DFT results

compound	case	functional	remark	result
otherwise H-covered GaN(0001)	reaction In(CH3)3(g) + NH2* → NH(In(CH3)2)* + CH4(g) (exchange with a surface group; the two bonds swap partners) at a surface Ga atom, H on three top atoms in four, a neighbouring Ga bears H, 1.05 nm² cell	RPBE//r2SCAN+rVV10	not checked against measurements; the surface rearranged as it relaxed	energy change on going from the separated reactants to the separated products -0.02 eV; reaction energy excluding product desorption (separated reactants to adsorbed products) 0.34 eV; E<sub>des</sub> of the gaseous product -0.36 eV
a-InGaZnO<sub>4</sub>	O atom (neighbours Zn at 1.87 Å (which has 4 O), In at 2.07 Å (6 O), In at 2.18 Å (5 O), In at 2.60 Å (6 O)), no defects, quench #2, broadening = 1 eV, energy calibrated to expt. ZnO peak	r2SCAN with half a core hole	such values missed their lab check; a learned potential made the glass	O K-edge onset energy (σ = 0.25 Mb) 531.64 eV; intensity-weighted mean energy of the O K-edge absorption (528–548 eV) 538.69 eV; E<sub>peak</sub> (O K-edge XAS, peak 1 of 3) 533.4 eV; energy of the 2nd of 3 peaks in the O K-edge XANES 536.7 eV; O K-edge absorption peak energy (3rd of 3 peaks) 539.6 eV
isolated neutral V–Cu diatomic system	lowest-lying state found, taken as positive with the positive pole at Cu	scalar-relativistic r2SCAN	-	dipole at 1.8 Å internuclear separation -1.29 D; dipole at 2 Å internuclear separation -1.30 D
post-abstraction complex for Ti(CH<sub>3</sub>)Cl<sub>3</sub> + H → Ti(CH<sub>3</sub>)Cl<sub>2</sub> + HCl (gas phase)	doublet state	ωB97X-D3(BJ)	-	S<sub>rel</sub> (298 K, 1 bar, separated reactants as zero) -66.0 J/(mol K); Hirshfeld partial charge summed over the first reactant's atoms -0.14 e; net spin population (α − β) on the first reactant moiety 0.99
diamond cubic elemental silicon	substitutional As dopant adjacent to a substitutional Zn dopant (As<sub>Si</sub>–Zn<sub>Si</sub>), charge 0, spin 1/2, about Cs symmetry, nucleus: Si with 4 Si at 2.35 to 2.36 Å, 3.81 Å from the atom with the most spin, mean of 2 alike, the higher in isotropic coupling's size of 2 such	HSE	the isotropic part lacks core polarization	isotropic hyperfine interaction with the ²⁹Si nucleus -6.43 MHz; anisotropic part b of the silicon-29 hyperfine interaction (where A∥ = a + 2b) -2.77 MHz
(100) surface of Si<sub>0.5</sub>Ge<sub>0.5</sub> whose dimers each carry OH on silicon and H on germanium, on alternate sides of the row	etch step (*Ge)(*GeH)(*Si)Si(OH) + HBr(g) → (*Ge)(*GeH)(*Si)SiBr + H2O(g) (HBr replacing OH), reacting Si initially bonded to O (1.66 Å), Si (2.36 Å), Ge (2.40 Å) and Ge (2.47 Å), breaking the 1.66 Å bond, cell area 1.22 nm²	transition-state theory on HSE06-D3(BJ)//r2SCAN+rVV10	r2SCAN+rVV10 missed its lab check on barriers; one random arrangement of the alloy	common logarithm of the rate in s⁻¹ per empty site for crossing the barrier from the gas at 1 Torr and 25 °C -2.7; common logarithm of the rate in s⁻¹ per empty site for crossing the barrier from the gas at 1 Torr and 250 °C -0.7; common logarithm of the rate in s⁻¹ per empty site for crossing the barrier from the gas at 1 Torr and 600 °C 0.5; log10 of the forward rate constant (s⁻¹) at 25 °C, starting from the adsorbed reactant -0.1; log10 of the forward rate constant (s⁻¹) at 250 °C, starting from the adsorbed reactant 5.2; log10 of the forward rate constant (s⁻¹) at 600 °C, starting from the adsorbed reactant 8.0
BPSG dielectric containing three boron and two phosphorus atoms per 14 silicon atoms (represented by Si<sub>28</sub>B<sub>6</sub>P<sub>4</sub>O<sub>75</sub>)	reaction Si-O + NH3 → Si-NH2 + H-O of one molecule with one Si-O bond, for one representative 1.61 Å Si–O bond, attacked Si coordinated by 4 O, leaving O by 2 Si, Si–O–Si angle 139°	transition-state theory on r2SCAN+rVV10	not checked against measurements; the glass is a bond-switching model; a higher saddle may lie on the way; no tunnelling or back reaction	base-10 logarithm of the ZPE-inclusive rate prefactor in s⁻¹ at 900 °C 12.4
aqueous ligand exchange [Al(H<sub>2</sub>O)<sub>6</sub>]³⁺ + C<sub>7</sub>H<sub>4</sub>O<sub>3</sub>²⁻ → [Al(C<sub>7</sub>H<sub>4</sub>O<sub>3</sub>)(H<sub>2</sub>O)<sub>4</sub>]⁺ + 2 H<sub>2</sub>O	ligand, in any protonation state: salicylate	ωB97M-V/SMD//B3LYP-D4 with 12 explicit outer waters	this method missed its lab check; the method's mean absolute error on like measurements is 1.8 log units	log10 of the association constant at 25 °C 16.2; Δ<sub>r</sub>G⦵(25 °C) -92.8 kJ mol⁻¹